First-principles data

rVV10 run on VTe2 (vanadium ditelluride) (P-3m1, #164) finished: a = 3.751 Å, c-axis lattice parameter = 6.541 Å, calculated density = 6.376 g/cm^3, average distance from each atom to its closest neighbor = 2.742 Å; vs observed: a = 3.689, c = 6.405 Å (CdI2 type)
r2SCAN+rVV10 run on MgCr2O5 (Cmcm, #63) finished: V/N = 12 Å³ per atom
r2SCAN+D4 run on CaAl2As2 (R-3m, #166) finished: V/N = 23 Å³ per atom
HSE06 run on A15 Ta3Au, +1% [001] uniaxial strain (remark: without LO-TO splitting) finished: top zone-centre optical mode = 250 cm^-1